First-principles data

| Formula | Symmetry | Case | Theory | Remark | Highest-frequency Γ mode without LO–TO splitting [cm-1] |
|---|---|---|---|---|---|
| As₂SSe₂ | C2/m | - | rev-vdW-DF2 | without LO-TO splitting | 292 |
| Ga₄In₃BP₈ | P3m1 | - | PET-OMAD-S (machine-learned potential) | without LO-TO splitting | 675 |
| Sr₃TeS₆ | C2/m | - | SevenNet-0 (machine-learned potential) | without LO-TO splitting | 316 |
| AlSc₂YN₄ | C2/m | - | PET-OMat-S (machine-learned potential) | without LO-TO splitting | 651 |
| Ba₂HFBr₂ | P4̄m2 | - | PET-MAD-S 1.6 (machine-learned potential) | without LO-TO splitting | 805 |
| YKRb₂F₆ | Fm3̄m | - | GGA-PBEsol | without LO-TO splitting | 501 |
| GaAuGeSe₄ | I4̄ | - | GGA-PBEsol | without LO-TO splitting | 276 |
| In₆O₃N₂ | C2/m | - | SevenNet-l3i5 (machine-learned potential) | without LO-TO splitting | 431 |
| Zn₂TlRbP₂ | P3̄m1 | - | PET-OMat-S (machine-learned potential) | without LO-TO splitting | 307 |
| PbFeBa₂O₆ | P4/mmm | - | MACE-MPA-0 (machine-learned potential) | without LO-TO splitting | 638 |
| ZnCdMg₂O₄ | P3m1 | +2.4% (0001) biaxial strain | GGA-PBEsol | without LO-TO splitting | 585 |
| Sn₃SeTe₂ | P3̄m1 | uniaxial [0001] strain of +1% | AM05 | without LO-TO splitting | 143 |
| Al₅Ag₂ | C2/m | - | GGA-PBEsol | without LO-TO splitting | 332 |
| C9H8BrNO | P-1 | at 8 GPa | r2SCAN+D3(BJ) | without LO-TO splitting | 3274 |
| Pb₅Se₅Te | C2/m | - | MACE-MPA-0 (machine-learned potential) | without LO-TO splitting | 116 |
| Al₃Ti₄ | P6/mmm | - | EAM (force field) | doubtful: it relaxed to a cell whose proportions differ from the given one's by over 8%; without LO-TO splitting | 410 |